DFT results

Task: estimate the HSE06 hybrid DFT result for MgLu3Y2 (P4/mmm) (on the lattice of MgLa3Y2).
Answer: computed energy band gap 0.0 eV